{"formula": "Pb2In2O5", "sg": "#123", "xc": "MACE-MPA-0 (machine-learned potential)", "C11 [GPa]": 86.64, "C12 [GPa]": 211.2, "C13 [GPa]": 61.13, "C33 [GPa]": 134.7, "C44 [GPa]": 23.75}
{"formula": "MnPdCuGe2", "sg": "I-4m2", "xc": "SevenNet-l3i5 (machine-learned potential)", "C11 [GPa]": 64.30, "C12 [GPa]": 147.7, "C13 [GPa]": 96.32, "C33 [GPa]": 176.8, "C44 [GPa]": -65.39}